First-principles data

crystal & space group & case & method & surface formation energy [J/m^2] \\
\hline
hcp Hf & P6$_3$/mmc & (10$\bar{1}$0) surface, 13.9 Å film & MACE-MPA-0 (machine-learned potential) & 1.8 \\
orthorhombic Mg$_3$RuC$_4$ & Immm & (100) surface, 6.8 Å film & r²SCAN+D3(BJ) & 1.6 \\
hexagonal FeCo$_5$ & P$\bar{6}$m2 & (11$\bar{2}$0) surface, 6.1 Å film & MACE-MPA-0 (machine-learned potential) & 2.5 \\
tetragonal ordered Mg$_{0.5}$Cd$_{0.5}$S & P4/mmm & (110) surface, 15.9 Å film & SevenNet-l3i5 (machine-learned potential) & 0.2 \\